Simulation summary

Task: estimate the r2SCAN result for an SnS-type monolayer of GeS (at +2% strain along the zigzag axis with the other axis held, relaxed from a polar start) (remark: not checked against measurements).
Answer: lattice constant along the armchair axis 4.690 Å, lattice constant along the zigzag axis 3.606 Å, thickness between its outer atomic planes 2.59 Å, polar displacement of the metals along the armchair axis 0.749 Å, in-plane 2D polarization 537 pC/m and effective charge of a metal atom over its polar displacement 3.8 e

Q: What does PBEsol give for an SnS-type monolayer of GeSe (at +4% strain along the armchair axis with the other axis held, relaxed from a polar start) (remark: not checked against measurements)?
A: The lattice constant along the armchair axis is 4.233 Å, the lattice constant along the zigzag axis is 3.943 Å, the thickness between its outer atomic planes is 2.58 Å, the polar displacement of the metals along the armchair axis is 0.348 Å, the in-plane 2D polarization is 351 pC/m and the effective charge of a metal atom over its polar displacement is 5.3 e.